Computed values

According to r2SCAN meta-GGA, La2NiPdGe2 (space group P-6m2, #187) has a real relative permittivity (n² − k²) at 633 nm of -2.6 and an optical dielectric constant (imaginary part, 633 nm) of 9.1.
According to r²SCAN+rVV10 shifted to the HSE06 gap, C15H10BrClO3S (space group P-1, #2) has a RI (long-wavelength limit) of 1.83, a high-frequency relative permittivity of 3.36, a n(589 nm) of 1.89, a Δn (long-wavelength limit) of 0.257, a Δn(589 nm) of 0.293 and an Abbe coefficient of 19.
At the r2SCAN meta-GGA level, BaLa3Al2 (space group Pmc21, #26) shows a ⟨q_Bader⟩(Ba) of 0.79 e, a ⟨q_Bader⟩(La) of 0.88 e and a ⟨q_Bader⟩(Al) of -1.71 e.
According to r2SCAN meta-GGA, CaPtAl2 (space group R3m, #160) has a real relative permittivity (n² − k²) at 633 nm of -5.4 and an optical dielectric constant (imaginary part, 633 nm) of 12.
At the r2SCAN meta-GGA level, ZrNi2Ir (space group P4/mmm) (remark: metallic, and in good metals electrons carry most of the heat) shows a Pugh's ratio B/G of 2.09, a longitudinal speed of sound of 5.38 km s⁻¹, a vt of 2.91 km s⁻¹, a vm of 3.24 km s⁻¹, a θ_Debye of 403 K and a minimum phonon thermal conductivity of 1.1 W m-1 K-1.
According to r2SCAN meta-GGA, Hf2PtZn (space group Amm2, #38) has an interband contribution to ε2 at 0.5 eV of 46, an interband contribution to ε2 at 0.75 eV of 43, an interband contribution to ε2 at 1 eV of 42, an interband contribution to ε2 at 1.25 eV of 27, an interband contribution to ε2 at 1.5 eV of 26 and an interband contribution to ε2 at 2 eV of 22.
At the r²SCAN+rVV10 level, C10H12O4 (space group P21) shows an electron effective mass mn* (density of states) of 20 m0, a conduction-band effective DOS at room temperature of 2.2e+21 cm^-3, an energy offset of the second conduction band from the first of 0.00 eV, an effective mass (holes) of 9.4 m0, a DOS effective mass m*_DOS (holes) of 12 m0 and a 300 K effective density of valence-band states NV of 1e+21 cm^-3.
At the r2SCAN meta-GGA level, Mg4NiIr (space group P4/mmm, #123) shows an unscreened Drude plasma energy of 4.91 eV, a smallest principal Drude plasma energy ħω_p of 4.85 eV, a ħω of the lowest plasmon of 13.71 eV, a plasmonic quality factor −ε1/ε2 at 633 nm of 0.16, an opaque-surface solar absorptance α_sol of 40 % and a VLT (10 nm film) of 29 %.
According to r2SCAN meta-GGA, cubic TmH2 has a spectral reflectance R(λ) at 450 nm of 27 %, a spectral reflectance R(λ) at 550 nm of 15 %, a spectral reflectance R(λ) at 633 nm of 1 % and a spectral reflectance R(λ) at 650 nm of 1 %.
At the r2SCAN meta-GGA level, Ca3Mg7Ga4 (space group C2/m, #12) (remark: metallic, and in good metals electrons carry most of the heat) shows a Pugh's ratio B/G of 1.57, a longitudinal speed of sound of 5.22 km s⁻¹, a vt of 3.06 km s⁻¹, a vm of 3.39 km s⁻¹, a θ_Debye of 354 K and a minimum phonon thermal conductivity of 0.77 W m-1 K-1.
According to r2SCAN meta-GGA, TiGaAl2 (space group P4/mmm, #123) has an absolute value of eQV_zz/h at the gallium nucleus of 20.3 MHz, a highest Ga NQR frequency of 10.1 MHz, an Al-site Vzz of 1.99 ×10²¹ V/m², a η of the EFG at Al of 0.54, an absolute value of eQV_zz/h at the aluminum nucleus of 7.05 MHz and a highest Al NQR frequency of 2.01 MHz.
According to r2SCAN meta-GGA, Ca2Pt4CuSi3 (space group P-4m2, #115) has a ρλ product along the least favorable axis of 23.2 ×10⁻¹⁶ Ω m².
At the r2SCAN meta-GGA level, Sc5Zr (space group P-62m, #189) shows a logarithmic volume derivative of the magnetic moment of 1.98 and an inverse volume compressibility of 61.3 GPa.
According to r2SCAN meta-GGA, MgTi2Pt2CuZn2 (space group P-4m2, #115) has a titanium 3d occupation number per atom of 3.1, an occupied Ti 3d band center relative to the Fermi level of -1.93 eV, a platinum 5d occupation number per atom of 9.0, an occupied Pt 5d band center relative to the Fermi level of -3.87 eV, a copper 3d occupation number per atom of 9.7 and an occupied Cu 3d band center relative to the Fermi level of -3.16 eV.
At the r²SCAN+rVV10 level, PuSb (space group P4/mmm, #123) (remark: elastically unstable) shows a density of 11.2 g/cm3. As measured, PuSb (fcc, Fm-3m) has a density of 9.86 g/cm³.
At the r²SCAN+rVV10 level, Rb4MnAs2S8 (space group P-1, #2) shows an E above hull of 7 meV per atom, an E_coh per atom of 3.43 eV atom⁻¹ and a density of 3.16 g/cm3.
At the r2SCAN meta-GGA level, Ni14PtZn (space group Amm2, #38) shows a volume of 11 Å^3/atom.
According to r²SCAN+rVV10, C9H9ClN2O2 (space group P-1, #2) has a VB1–VB2 splitting of 0.07 eV.
According to r2SCAN meta-GGA, CoV2S4 (space group C2/m) has an absolute value of eQV_zz/h at the vanadium nucleus of 3.16 MHz and a highest V NQR frequency of 0.631 MHz.
According to r²SCAN+rVV10, Ga2TeSeS (space group Cc, #9) has an electron effective mass mn* (density of states) of 0.20 m0, a conduction-band effective DOS at room temperature of 2.2e+18 cm^-3, an energy offset of the second conduction band from the first of 0.36 eV, an effective mass (holes) of 0.93 m0, a DOS effective mass m*_DOS (holes) of 1.7 m0 and a 300 K effective density of valence-band states NV of 5.5e+19 cm^-3.
According to r2SCAN meta-GGA, CaNi4In6 (space group I-42m, #121) has a Ca-site Vzz of 2.15 ×10²¹ V/m², a η of the EFG at Ca of 0.00, an absolute value of eQV_zz/h at the calcium nucleus of 2.12 MHz, a highest Ca NQR frequency of 0.455 MHz, a Ni-site Vzz of -2.10 ×10²¹ V/m² and a η of the EFG at Ni of 0.93.
According to r2SCAN meta-GGA, the 193Ir Mössbauer parameters of ScRhIrZn (space group Pmmm, #47) has an iridium isomer shift referenced to metallic iridium of 0.00 mm/s.
At the r²SCAN+rVV10 level, In2TaF8 (space group P-1, #2) shows an indium 5s occupation number per atom of 1.2, an occupied In 5s band center relative to the Fermi level of -4.19 eV, an indium 5p occupation number per atom of 0.7, an occupied In 5p band center relative to the Fermi level of -5.56 eV, a tantalum 5d occupation number per atom of 2.0 and an occupied Ta 5d band center relative to the Fermi level of -8.60 eV.
According to HSE06 hybrid DFT, Ce4CBr4Cl (space group C2/m, #12) has a calculated bandgap of 0.0 eV.